formula & symmetry & case & method & remark & result \\
\hline
(0 1 0) monoclinic HfZrO$_4$ surface & P2$_1$/c & thickness t = 9.8 Å & DFT-r2SCAN & doubtful: it includes the strain energy of another functional's geometry & surface energy per unit area 1.4 J/m² \\
tetragonal Ca$_2$SnPBr$_3$ & P4/mmm & - & MACE-MPA-0 (machine-learned potential) & - & E$_f$ -1.4 eV atom⁻¹ \\
trigonal Y$_3$Lu$_2$AlO$_9$ & P31m & - & LDA (VWN) & doubtful & CBM effective mass 0.45 m_e \\
rhombohedral PbAl$_2$SnO$_6$ & R3 & - & SevenNet-0 (machine-learned potential) & - & Hill shear modulus 65.82 GPa; aggregate Young's modulus Y (VRH) 170.7 GPa; elastic tensor component C$_{11}$ 278.4 GPa; elastic tensor component C$_{12}$ 115.3 GPa; elastic tensor component C$_{13}$ 63.63 GPa; elastic tensor component C$_{33}$ 233.8 GPa \\